First-principles data

[BEEF-vdW] In5 Rh2 Zn1 (P42/m, tetragonal), neutral Zn(In) (2-fold site), vs. pure elements, 32 atoms/cell (remark: doubtful: it includes the strain energy of another functional's geometry): E_form = -0.27 eV
[vdW-DF2] Ca1 O6 Sr1 Ti2 (I-42m, tetragonal), (1 0 0) surface, 10.8 Å thick film: VBM depth below vacuum = 6.42 eV
[HSE06 hybrid DFT] Zr3Pd4Sb4 (I-42m): a-axis lattice constant = 6.319 Å, length of lattice vector c = 12.47 Å, theoretical density = 7.911 g/cc, mean NN distance = 2.704 Å, mean Zr–neighbor distance (4 nearest neighbors) = 2.697 Å
[r2SCAN meta-GGA] Cu5 S7 Si2 (C2, monoclinic), neutral S(i), vs. pure elements, 28 atoms/cell: E_form = 2.22 eV
[DFT (PBEsol)] Al7 Cu1 Ni1 Pt3 (Amm2, orthorhombic), neutral V(Al) (site 4 of 5), vs. pure elements, 24 atoms/cell: E_form = 2.59 eV
[DFT (PBEsol)] CoPt4Pd (P4/mmm): density of states N(E) averaged over approximately EF ± 0.2 eV = 1.408 states/eV per atom, spin polarization near EF = -11.02 %, highest spin moment of any atom = 2.035 μ_B, Voigt–Reuss–Hill shear modulus = 88.25 GPa, VRH Young's modulus = 238.1 GPa, elastic constant C11 = 448.2 GPa
[DFT (PBEsol)] Mg2 O3 Zn1, (001)-oriented film, slab thickness ca. 13 Å, Miller indices {100} referred to the underlying cubic lattice: theoretical Eg (direct) = 2.616 eV
[r2SCAN meta-GGA] Pt4Cu (I4/m), (110) surface, 8.6 Å film: surface energy = 2.27 J m⁻²
[TM] PtB (I4/mmm), (100) surface, 9.5 Å film: density of states N(E) averaged over approximately EF ± 0.2 eV = 0.308 states/eV per atom
[HSE06+D3(BJ)] Mo1 Re1 S3 Se1 (Cm, monoclinic), neutral V(S) (site 3 of 6), vs. pure elements, 24 atoms/cell (remark: doubtful: it includes the strain energy of another functional's geometry): E_form = 2.11 eV
[DFT (PBEsol)] ScFeSi (P-62m): ΔHf = -0.69 eV/atom
[DFT (PBEsol)] Pb3 S3 Se1 Sn1 (R3m, rhombohedral): V/N = 25.8 Å³/atom